compound & system & theory & remark & stable charge with the Fermi level at the VBM of Si [e] & stable charge with the Fermi level at the CBM of Si [e] \\
\hline
Si DB with three O nearest neighbours near the Si(111)/SiO₂ interface (model #2) & 1.2 Å into the amorphous SiO2 from interface 1 & HISS & one site in one model; shallow levels aren't counted & 1 & 0.00 \\